Calculated properties

## (101)-oriented alpha-cristobalite SiO2 with 4.9 Q3 Si-OH surface sites per nm², band of the umbrella of CH3 bonded to N (6 modes per cell) at the reacting site after the step O-H* + Mo(NMe2)4 → O-Mo(NMe2)3* + HNMe2, cell area 1.6 nm²
r2SCAN+rVV10 results
remark: such values missed their lab check in r2SCAN+rVV10; the product may have lower forms
harmonic wavenumber of the band's lowest mode: 1405 cm-1
harmonic wavenumber of the band's highest mode: 1449 cm-1